## Ga23O27N5 (space group No. 1)
r²SCAN + SOC results
valence spin splitting: 0.00 meV
conduction spin splitting: 0.00 meV

## K2AsBr5 (space group I4mm)
r²SCAN + SOC results
valence spin splitting: 56 meV
valence spin splitting coefficient α: 0.35 eV Å
conduction spin splitting: 0.00 meV
conduction spin splitting coefficient α: 0.10 eV Å

## Rb3Pb2Br2Cl5 (space group No. 139)
r²SCAN + SOC results
valence spin splitting: 0.00 meV
valence spin splitting coefficient α: 0.00 eV Å
conduction spin splitting: 0.00 meV
conduction spin splitting coefficient α: 0.00 eV Å

## GeS2 (space group No. 137)
r²SCAN + SOC results
valence spin splitting: 0.00 meV
valence spin splitting coefficient α: 0.00 eV Å
conduction spin splitting: 0.00 meV
conduction spin splitting coefficient α: 0.00 eV Å

## InPSeS3 (space group P1)
r²SCAN + SOC results
valence spin splitting: 0.00 meV
valence spin splitting coefficient α: 0.08 eV Å
conduction spin splitting: 6 meV
conduction spin splitting coefficient α: 0.10 eV Å

## AgSCN (space group C2/c)
r²SCAN + SOC results
valence spin splitting: 0.00 meV
valence spin splitting coefficient α: 0.00 eV Å
conduction spin splitting: 0.00 meV
conduction spin splitting coefficient α: 0.00 eV Å

## Cs4RbK3Br8 (space group No. 166)
r²SCAN + SOC results
valence spin splitting: 0.00 meV
valence spin splitting coefficient α: 0.00 eV Å
conduction spin splitting: 0.00 meV
conduction spin splitting coefficient α: 0.00 eV Å

## C22H34Al2N2 (space group No. 2)
r²SCAN + SOC results
valence spin splitting: 0.00 meV
valence spin splitting coefficient α: 0.00 eV Å
conduction spin splitting: 0.00 meV
conduction spin splitting coefficient α: 0.00 eV Å

## Ba4Nb2O9 (space group No. 176)
r²SCAN + SOC results
valence spin splitting: 0.00 meV
valence spin splitting coefficient α: 0.00 eV Å
conduction spin splitting: 0.00 meV
conduction spin splitting coefficient α: 0.00 eV Å

## C14H16O3 (space group No. 11)
r²SCAN + SOC results
valence spin splitting: 0.00 meV
valence spin splitting coefficient α: 0.00 eV Å
conduction spin splitting: 0.00 meV
conduction spin splitting coefficient α: 0.00 eV Å

## Rb3Ag2CeCl9 (space group No. 164)
r²SCAN + SOC results
valence spin splitting: 0.00 meV
valence spin splitting coefficient α: 0.00 eV Å
conduction spin splitting: 0.00 meV
conduction spin splitting coefficient α: 0.00 eV Å

## Tl3IBr2 (space group Immm)
r²SCAN + SOC results
valence spin splitting: 0.00 meV
valence spin splitting coefficient α: 0.00 eV Å
conduction spin splitting: 0.00 meV
conduction spin splitting coefficient α: 0.00 eV Å

## BaGaPO (space group No. 156)
r²SCAN + SOC results
valence spin splitting: 0.00 meV
conduction spin splitting: 0.00 meV

## KLiSe (space group P4/nmm)
r²SCAN + SOC results
valence spin splitting: 0.00 meV
valence spin splitting coefficient α: 0.00 eV Å
conduction spin splitting: 0.00 meV
conduction spin splitting coefficient α: 0.00 eV Å

## C8H10BaN2O7 (space group No. 15)
r²SCAN + SOC results
valence spin splitting: 0.00 meV
valence spin splitting coefficient α: 0.00 eV Å
conduction spin splitting: 0.00 meV
conduction spin splitting coefficient α: 0.00 eV Å

## CsNaC2 (space group No. 57)
r²SCAN + SOC results
valence spin splitting: 0.00 meV
valence spin splitting coefficient α: 0.00 eV Å
conduction spin splitting: 0.00 meV
conduction spin splitting coefficient α: 0.00 eV Å

## CaCeAg2Cl8 (space group No. 10)
r²SCAN + SOC results
valence spin splitting: 0.00 meV
valence spin splitting coefficient α: 0.00 eV Å
conduction spin splitting: 0.00 meV
conduction spin splitting coefficient α: 0.00 eV Å

## Sr3BrCl5 (space group C2/m)
r²SCAN + SOC results
valence spin splitting: 0.00 meV
valence spin splitting coefficient α: 0.00 eV Å
conduction spin splitting: 0.00 meV
conduction spin splitting coefficient α: 0.00 eV Å

## C21H12 (space group R3c)
r²SCAN + SOC results
valence spin splitting: 0.00 meV
conduction spin splitting: 0.00 meV

## NaTl3(SeO4)2 (space group P-3m1)
r²SCAN + SOC results
valence spin splitting: 0.00 meV
valence spin splitting coefficient α: 0.00 eV Å
conduction spin splitting: 0.00 meV
conduction spin splitting coefficient α: 0.00 eV Å

## K2NaInAs2 (space group Ibam)
r²SCAN + SOC results
valence spin splitting: 0.00 meV
valence spin splitting coefficient α: 0.00 eV Å
conduction spin splitting: 0.00 meV
conduction spin splitting coefficient α: 0.00 eV Å

## SiO2 (space group No. 36)
r²SCAN + SOC results
valence spin splitting: 1 meV
conduction spin splitting: 0.00 meV

## C14H14F6N2O6S2 (space group No. 2)
r²SCAN + SOC results
valence spin splitting: 0.00 meV
valence spin splitting coefficient α: 0.00 eV Å
conduction spin splitting: 0.00 meV
conduction spin splitting coefficient α: 0.00 eV Å

## SrZr3O4F6 (space group Fm-3m)
r²SCAN + SOC results
valence spin splitting: 0.00 meV
valence spin splitting coefficient α: 0.00 eV Å
conduction spin splitting: 0.00 meV
conduction spin splitting coefficient α: 0.00 eV Å

## RbSrBiCl6 (space group No. 163)
r²SCAN + SOC results
valence spin splitting: 0.00 meV
valence spin splitting coefficient α: 0.00 eV Å
conduction spin splitting: 0.00 meV
conduction spin splitting coefficient α: 0.00 eV Å

## Na3In3SnO8 (space group No. 166)
r²SCAN + SOC results
valence spin splitting: 0.00 meV
valence spin splitting coefficient α: 0.00 eV Å
conduction spin splitting: 0.00 meV
conduction spin splitting coefficient α: 0.00 eV Å

## FrSb2S4 (space group No. 2)
r²SCAN + SOC results
valence spin splitting: 0.00 meV
valence spin splitting coefficient α: 0.00 eV Å
conduction spin splitting: 0.00 meV
conduction spin splitting coefficient α: 0.00 eV Å

## Tl2CuAuCl6 (space group No. 139)
r²SCAN + SOC results
valence spin splitting: 0.00 meV
valence spin splitting coefficient α: 0.00 eV Å
conduction spin splitting: 0.00 meV
conduction spin splitting coefficient α: 0.00 eV Å

## Mg2InTaN4 (space group I-42m)
r²SCAN + SOC results
valence spin splitting: 0.00 meV
conduction spin splitting: 4 meV

## Li3ReO4 (space group No. 13)
r²SCAN + SOC results
valence spin splitting: 0.00 meV
valence spin splitting coefficient α: 0.00 eV Å
conduction spin splitting: 0.00 meV
conduction spin splitting coefficient α: 0.00 eV Å

## LiZnAcF6 (space group No. 149)
r²SCAN + SOC results
valence spin splitting: 65 meV
conduction spin splitting: 0.00 meV

## Cs2LiAsO4 (space group No. 36)
r²SCAN + SOC results
valence spin splitting: 3 meV
conduction spin splitting: 0.00 meV